Task: estimate the vdW-DF2 result for O3 on TiN(111) with the next N layer replaced by a full layer of O (coverage 1.08 per nm², intact) (remark: an idealized termination; at best metastable, as a reacted form is lower in r2SCAN+rVV10; a bond of the surface opens).
Answer: shortest O(adsorbate)-Ti(surface) bond length 1.92 Å